First-principles data

unsupported (110) nanosheet comprising 3 cationic layers of t-HfO2 (P42/nmc), orientation given in the axes of a 3.6 × 3.6 × 5.2 Å cell, both faces clean / r²SCAN+rVV10 (remark: not checked against measurements; the film left that phase as it relaxed, and what it became depends on the search) / average bond length in cation layer 1 from the surface (averaged over both surfaces): 2.029 Å / average bond length in cation layer 2 from the surface (averaged over both surfaces): 2.061 Å
vacuum-separated ZrO2 (110) slab containing 8 cation planes and constructed from the non-centrosymmetric orthorhombic structure (space group Pca2_1), polar axis along c, 1 H2O adsorbed on each surface per 37 Å² cell / r²SCAN+rVV10 (remark: not checked against measurements) / average bond length in cation layer 1 from the surface (averaged over both surfaces): 2.104 Å / average bond length in cation layer 2 from the surface (averaged over both surfaces): 2.140 Å / average bond length in cation layer 3 from the surface (averaged over both surfaces): 2.143 Å / average bond length in cation layer 4 from the surface (averaged over both surfaces): 2.146 Å
vacuum-separated Hf0.5Zr0.5O2 (001) slab containing 2 cation planes and constructed from the non-centrosymmetric orthorhombic structure (space group Pca2_1), alternating hafnium and zirconium planes, polar c axis, oxygen replaced with fluorine in a 1:2 ratio, 2 O replaced for every 26 Å² of each face, faces designated by the polarization as cut / r²SCAN+rVV10 (remark: not checked against measurements; the film left that phase as it relaxed, and what it became depends on the search) / average bond distance in metal layer 1 counting from the positively polarised surface: 2.089 Å / average bond distance in metal layer 2 counting from the positively polarised surface: 2.089 Å